Simulation summary

1. monoclinic HfO2, W–Zr defect pair (W_Hf–Zr_Hf), defect charge of +2: DFT (r2SCAN) (remark: such values missed their lab check) initial-state O 1s binding-energy shift from the perfect crystal (one atom 3.0 Å from the defect's centre, the lower in value of 2 sorts there) 0.47 eV, initial-state O 1s binding-energy shift from the perfect crystal (one atom 3.0 Å from the defect's centre, the higher in value of 2 sorts there) 1.39 eV, initial-state O 1s binding-energy shift from the perfect crystal (one atom 3.1 Å from the defect's centre) 0.41 eV, initial-state O 1s binding-energy shift from the perfect crystal (one atom 3.2 Å from the defect's centre) 1.04 eV, initial-state O 1s binding-energy shift from the perfect crystal (one atom 3.7 Å from the defect's centre) 0.42 eV, initial-state O 1s binding-energy shift from the perfect crystal (one atom 3.8 Å from the defect's centre) 0.60 eV